{"formula": "Li3FeCr2O6", "sg": "C2/m", "xc": "LDA+U, by the generalised Bloch theorem", "spin-spiral energy gain over the lowest collinear state from the generalized Bloch theorem [meV per magnetic atom]": 0.0}